Calculated properties

## low-density amorphous InGaZnO₄ (4.75 g/cm³), O atom (bonded to 1 In, 1 Ga and 1 Zn; 3.17 Å from the defect) at an O vacancy holding two H (charge 0; as two H on metals; the missing O was bonded to 2 In, 1 Ga and 1 Zn; nearest metals In at 2.0 Å, Ga at 2.3 Å, In at 2.5 Å, Zn at 2.5 Å and Zn at 3.4 Å)
DFT-r2SCAN results
remark: not checked against measurements; a learned potential made the glass; with the core hole its sign may differ
initial-state ΔBE(O 1s) vs. the O mean in the defect-free film: 0.26 eV
initial-state oxygen 1s core-electron binding energy minus that of the same atom without the defect: 0.01 eV

## alpha-quartz SiO₂ in #154, Cu at the Si position, charge -2, spin 1/2, about C2 symmetry, nucleus: O with 1 Si at 1.55 Å and 1 Cu at 1.87 Å, 1.87 Å from the atom with the most spin, mean of 2 alike
DFT-HSE06 results
p-orbital spin population in the atom's PAW sphere: 0.035 electrons